First-principles data

[LC-ωPBE-D3(BJ)/SMD//B3LYP-D4] oxidative reaction between the HO2⁻ ion and the Si–H bond of Si(SiH3)2F–H (a molecular model of silicon) in aqueous medium, explicit solvation by 3 extra waters, 1 molar etchant, oxidation in more than one elementary step (remark: this method missed its lab check; no saddle was found, so a constrained structure stands in for it): Gibbs energy of the first transition state relative to the separated reactants (Si-O forms, 25 °C) = 17.9 kJ/mol
[B3LYP-D4/C-PCM] fourth intermediate in the aqueous cleavage of the Si-N bond of Si(NH2)2F-NHSiH3 (a cluster model of silicon nitride) by HF2⁻, 4 further explicit waters, etchant at 1 mol/L, associative path; at this point: adduct: Si-N distance (bond to the leaving group) = 1.968 Å
[r2SCAN+rVV10 on rescaled rev-vdW-DF2 geometries] Ag in place of one Ni atom 4.0 Å below the Ni/Si-terminated NiSi(111) surface, axes b < a < c (remark: the same calculation in rev-vdW-DF2 missed its lab check on pure metals): substitution energy (Ag taken from solid Ag, Ni returned to ferromagnetic solid Ni) = 2.52 eV
[PBEsol (partly with r2SCAN force constants) + T-matrix and Boltzmann transport] wurtzite GaN [P63mc], As on N's site, charge +1, 1 unpaired electron, no free-carrier scattering, 1e20 defects/cm³, averaged over directions (remark: the same calculation in r2SCAN missed its lab check on dopants that give free carriers; the defect's scattering is probably a little low; leaves out scattering by the defect's spin or reorientation; rough, as its electronic state depends on the k-points; sensitive to a small gap between the defect's levels): lattice thermal conductivity at 200 K = 123 W/(m K), lattice thermal conductivity at 400 K = 72.3 W/(m K), lattice thermal conductivity at 600 K = 53.5 W/(m K)
[DFT (PBEsol)] NaCl-type GaN with In substituting 4.17% of the cations, zero pressure, one Ga46In2N48 SQS (remark: not checked against measurements): lattice constant a = 4.241 Å
[HSE06 on r2SCAN geometries] a-InGaZnO4 (cooling rate 270 K/ps), O atom (bonded to 3 In and 1 Ga; 2.86 Å from the defect) at an O vacancy holding two H (charge 0; as two H on metals; the missing O was bonded to 2 In and 1 Ga; nearest metals Ga at 1.8 Å, In at 2.3 Å, Zn at 2.8 Å, In at 2.9 Å and Zn at 3.5 Å) (remark: such values missed their lab check; a learned potential made the glass; includes a lasting rearrangement of the glass): quadrupole coupling C_Q of ¹⁷O = -1.90 MHz
[r2SCAN+rVV10] a-SiO2 substrate with 4.1 Si-CH3 sites per square nanometre, HfCl4 adsorbed, A = 1.45 nm² per cell (remark: not checked against measurements; one patch of a glass that a learned potential made; the slab may have a lower form): molecular adsorption energy (negative if bound) = -0.93 eV
[HSE06 on r2SCAN geometries] amorphous In-Ga oxide (In:Ga = 3:1), O atom (bonded to 4 In at 2.12 to 2.22 Å), defect-free, quenched sample 3 (remark: such values missed their lab check; a learned potential made the glass; the sign means little, as η is near 1): quadrupole coupling C_Q of ¹⁷O = 2.56 MHz
[r2SCAN+rVV10] SiBCN glass (H atomic fraction 8%, model stoichiometry Si28B24N54C8H10), reaction Si-N + H2 → Si-H + H-N of one molecule with one Si-N bond, at one 1.97 Å bond picked for a low transition state, with the attacked Si bonded to 4 N, and the leaving N to 1 B and 3 Si at angles of 82°, 106° and 126° to the bond, with the molecule beside it, before it reacts (remark: the glass is a bond-switching model): distance from the attacked Si to the leaving N = 1.97 Å, distance from the attacked Si to the molecule's attacking H = 4.37 Å, distance from the molecule's attacking H to the transferred H = 0.75 Å, distance from the leaving N to the transferred H = 3.26 Å
[scalar-relativistic r2SCAN] isolated neutral V–Tc atom pair, lowest state found, impact parameter b = 0, vs. Ecm (remark: not checked against measurements): distance of closest approach (at 300 eV) = 0.794 Å, distance of closest approach (at 1000 eV) = 0.588 Å, distance of closest approach (at 3000 eV) = 0.406 Å
[r2SCAN ΔSCF] zinc-blende Si0.5Ge0.5 [F-43m], Si_i defect, an ordered alloy, charge 0, atom: Si with 4 Si at 2.35 to 2.49 Å and 1 Ge at 2.56 Å, part of the defect (remark: such values missed their lab check; one k-point can split like atoms by about 0.3 eV; the frozen core may make Si's shifts 10 to 20% too large): core-level Si 2p binding-energy shift (relative to the perfect crystal) = 0.13 eV, initial-state part of the Si 2p shift (relative to the perfect crystal) = 0.12 eV, final-state (screening) part of the Si 2p shift (relative to the perfect crystal) = 0.01 eV
[r2SCAN+rVV10//rev-vdW-DF2] MoOBr3 adsorbed on Si-terminated Mo3Si(110) (remark: the same calculation in rev-vdW-DF2 missed its lab check; some starts fell apart, so it may be short-lived): adsorption energy (negative if bound) = -3.63 eV, formation energy (against Mo(s), HBr(g), H2O(g) and H2(g)) = -4.40 eV
[DFT (r2SCAN)] glassy Ga2O3, Ga atom (bonded to 4 O at 1.86 to 1.90 Å), melt-quench model no. 1, without defects (remark: such values missed their lab check; a learned potential made the glass): quadrupole coupling C_Q of ⁷¹Ga = 14.5 MHz, field-gradient asymmetry η = 0.75
[r2SCAN on r2SCAN+rVV10 geometries] clean Co(0001), C atom (in C2H5; bonded to 3 H and C, and to Co of the surface) of reacted AlEt3 (split into C4H10Al (on Co) and C2H5 (on Co)), surface concentration Γ = 1.19 nm⁻² (remark: other products may be lower): Bader charge of C (ground state) = 0.00 e, Bader charge of C (with the core hole, counting its charge) = -1.10 e, adsorbate's gain of Bader electrons with the core hole (which overstates the charge transfer) = 0.59
[HSE06-D3(BJ)//r2SCAN+rVV10] a-Si3N4 with an areal density of 4.3 per nm² for NH2 and 4.3 per nm² for NH, reaction N-[C4H8O]* + Hf(NEtMe)4 → N-Hf(NEtMe)3* + [C4H8O]NEtMe* (Hf(NEtMe)4 = tetrakis(ethylmethylamido)hafnium) at a full inhibitor layer of butanal (bound by butanal → C4H8O*; 0.9 per nm²), A = 1.16 nm² per cell (remark: not checked against measurements; an unconfirmed saddle; crowded by its periodic images; its edge-sharing tetrahedra may be unusually reactive; one patch of a glass that a learned potential made; the slab has a lower form): activation barrier (from the adsorbed state) = 2.93 eV
[B2GP-PLYP-D3(BJ)//ωB97X-D3(BJ)] gaseous RuMeCl, name: chloro(methyl)ruthenium (remark: not checked against measurements; a ground state's spin is unsure): adiabatic ionization energy = 8.16 eV, vertical electron affinity = 2.05 eV, adiabatic electron affinity = 2.15 eV
[RPBE on r2SCAN geometries] B2 Zr1 [P6/mmm], dissolved Co, chemical potentials bounded by the elemental phases or spontaneous vacancy formation, competing compounds not considered (remark: not checked against measurements; may not be converged with the cell's size; this route is in doubt): equilibrium activation energy of diffusion as an interstitial, from its most stable site (Zr-rich) = 6.29 eV, equilibrium activation energy of diffusion as an interstitial, from its most stable site (B-rich) = 6.16 eV
[r2SCAN+rVV10//PBE0-D3(BJ)] gas-phase reaction CHCCHCHCCH → CHCCHCHCC + H (remark: not checked against measurements): reaction enthalpy at 298 K = 508.8 kJ/mol
[r2SCAN+rVV10] clean Mo(110), reaction RuCp2 → C10H9Ru* + H* (by C-H scission; RuCp2 = bis(cyclopentadienyl)ruthenium), A = 1.12 nm² per cell (remark: crowded by its periodic images): C-H distance at the transition state (a bond that the reaction breaks) = 1.46 Å, lower bound on the transition state's imaginary frequency = 811 cm-1, zero-point correction to the transition-state energy (relative to the separated reactants) = -0.32 eV
[DFT (r2SCAN)] amorphous phase of In-Ga-Zn-O with 1:3:2 cation stoichiometry, O atom (bonded to 1 In and 2 Ga at 1.84 to 2.14 Å) (the lower in coupling of 2 such), melt-quench model no. 5, without defects (remark: such values missed their lab check; a learned potential made the glass): quadrupole coupling C_Q of ¹⁷O = 5.92 MHz, field-gradient asymmetry η = 0.30
[r2SCAN molecular dynamics] clean Cu(111), one impact of a neutral 25 eV H atom, incident along the normal, on a line that passes 0.71 Å from Cu at the top and 1.90 Å from Cu at the top, slab at 0 K (remark: not checked against measurements; the total energy wasn't well conserved; the error in the total energy is over a tenth of the energy lost; the slab is thin for this impact; one trajectory, not a mean; leaves out the loss to the electrons, which may be larger): kinetic energy of the transmitted H = 22.83 eV, share of its energy that the transmitted H keeps = 91.3 %
[scalar-relativistic r2SCAN] an isolated pair of neutral F and Ru atoms, lowest electronic state found, head-on collision, by centre-of-mass energy (remark: not checked against measurements): distance of closest approach (at 1 eV) = 1.419 Å, distance of closest approach (at 3 eV) = 1.367 Å, distance of closest approach (at 10 eV) = 1.252 Å, distance of closest approach (at 30 eV) = 1.084 Å, distance of closest approach (at 100 eV) = 0.854 Å, distance of closest approach (at 300 eV) = 0.658 Å
[HISS] near-interface oxygen vacancy in a-Al2O3/a-InGaZnO4, 1.6 Å from interface 2 in a-InGaZnO4, coordinated by 2 In and 2 Zn (remark: one site in one model; a metastable level in HSE06; the glass itself may hold the carrier; includes a wider rearrangement of the stack; the same calculation in HSE06 missed its lab check): transition level above valence band of amorphous InGaZnO4 (+1/0) = 2.81 eV
[LC-ωPBE-D3(BJ)/SMD//B3LYP-D4] OH⁻-induced rupture of the Si–C bond of Si(OH)2F-CH2SiH3 (a molecular model of SiC or SiCO) in aqueous media, extra explicit waters: 3, etchant: 1 M, mechanism: associative (remark: this method missed its lab check): Gibbs energy barrier at 25 °C (largest rise from the reactants or any minimum reached first) = 127.7 kJ/mol, log10 of the Eyring rate per bond in s⁻¹ (25 °C, 1 mol/L of etchant) = -9.6
[r2SCAN + T-matrix and Boltzmann transport] wurtzite ZnO [P63mc], Ca on Zn's site, neutral, 1e20 defects/cm³, averaged over directions (remark: this method missed its lab check): lattice thermal conductivity at 300 K (free paths limited by boundaries to 20 nm) = 10.1 W/(m K), lattice thermal conductivity at 300 K (free paths limited by boundaries to 100 nm) = 18.6 W/(m K), lattice thermal conductivity at 300 K (free paths limited by boundaries to 1000 nm) = 28.6 W/(m K)
[r2SCAN-D4/SMD//B3LYP-D4] aqueous cleavage of the Si-O bond of SiF-O at a corner of the cube Si8O12, whose other corners bear H (a cluster model of SiO2) by H3PO4, extra explicit waters: 3, etchant: 1 M, mechanism: associative (remark: this method missed its lab check; the change with temperature is unreliable): log10 of the Eyring rate per bond in s⁻¹ (80 °C, 1 mol/L of etchant) = 1.3, log10 of the Eyring rate per bond in s⁻¹ (160 °C, 1 mol/L of etchant) = 1.3
[a collision-limit estimate on CCSD(T)//PBE0-D3(BJ)] gas-phase reaction WI5 → WI4 + I (remark: not checked against measurements): log10 of an upper bound on the high-pressure rate constant in s⁻¹ (200 °C) = 2.9, log10 of an upper bound on the high-pressure rate constant in s⁻¹ (300 °C) = 5.1, log10 of an upper bound on the high-pressure rate constant in s⁻¹ (400 °C) = 6.7
[DFT (PBEsol)] surface-hydroxylated α-Al2O3(0001) with bridge-bonded OH at an areal density of 15.3 nm⁻², band of the O-H stretch of hydrogen-bonded OH bonded to two Al (7 modes per cell), in-plane cell area of 1.4 nm² (remark: not checked against measurements; rough, from few k-points): infrared intensity (per cell, summed over both in-plane directions) = 4900 km/mol
[DFT (r2SCAN)] fluorinated monoclinic HfO2(-111) with 18.3 × 10¹⁴ F atoms/cm², one impact of a neutral 35 eV Ar atom, incident along the normal, aimed at a point 0.1 Å from the highest Hf atom, on a line that passes 0.54 Å from F 1.8 Å above the top and 0.10 Å from Hf at the top, slab at 0 K (remark: not checked against measurements; one trajectory, not a mean): lasting energy change (of the relaxed slab and whatever left it, at rest, over the untouched slab and the free projectile) = 1.87 eV
[RPBE + transition-state theory with r2SCAN vibrations] the Si vacancy on Si-terminated C40 TaSi2(10-11), top atoms shifted to the lowest form found in the cut's own cell (remark: the same calculation in r2SCAN missed its lab check on pure metals' adatoms; its lowest form is 2 × Si vacancy plus Si adatom; a lower path may exist): log10 of the defect's own diffusion coefficient in cm²/s at 300 °C (across [010]) = -12.4, log10 of the surface mass-transport diffusivity δD in cm³/s at 100 °C (across [010], stoichiometric crystal) = -32.9, log10 of the surface mass-transport diffusivity δD in cm³/s at 300 °C (across [010], stoichiometric crystal) = -24.8, log10 of the surface mass-transport diffusivity δD in cm³/s at 400 °C (across [010], stoichiometric crystal) = -22.6
[RPBE//rev-vdW-DF2] Nb1 P2 [C2/m] (remark: not checked against measurements): harmonic enthalpy of formation at 298 K (from solid Nb and black phosphorus) = -0.702 eV/atom
[RPBE//r2SCAN+rVV10] Si(111):Cl with one Cl per top Si, etch step Cl2(g) → Cl (held as an anion, near the surface but with no covalent bond to it) + Cl (on its neighbour Si and a further Si), with the surface's Si-Si parted (the first reaction of Cl2 near the Si-Si back bond of (*Si)3SiCl), surface area of 1.15 nm² per cell (remark: not checked against measurements): adsorption energy before reaction (negative if bound) = 0.08 eV, reaction energy (from the separated reactants to the product) = 2.30 eV